[r2SCAN+rVV10] Ta(NMe2)5 adsorbed on fluorinated anatase TiO2(101), with 5.2 terminal F and 5.2 bridging F per nm², coverage 0.86 per nm², intact (remark: the gap nearly closes, so it's sensitive to the cell and method): shortest interfacial Ta-F bond, adsorbate Ta to substrate F = 2.62 Å, largest Δr(Ta–N) upon adsorption = 0.197 Å, largest Δr(C–N) upon adsorption = -0.013 Å, largest Δr(C–H) upon adsorption = -0.010 Å